Crystal, Symmetry, Functional, Result
Co3La2Sn5, #72, r2SCAN, mean Bader basin volume (La) 23.0 Å³; mean Bader basin volume (Co) 16.8 Å³; mean Bader basin volume (Sn) 24.7 Å³
RhSiSr, #129, r2SCAN+rVV10, mean Bader basin volume (Sr) 25.6 Å³; mean Bader basin volume (Rh) 20.0 Å³; mean Bader basin volume (Si) 27.2 Å³
UOS, P4/nmm, r2SCAN, mean Bader basin volume (U) 16.8 Å³; mean Bader basin volume (O) 10.6 Å³; mean Bader basin volume (S) 22.5 Å³
CsRb2Cd2Cl7, I4/mmm, r2SCAN+rVV10, mean Bader basin volume (Cs) 36.0 Å³; mean Bader basin volume (Rb) 29.2 Å³; mean Bader basin volume (Cd) 15.3 Å³; mean Bader basin volume (Cl) 31.9 Å³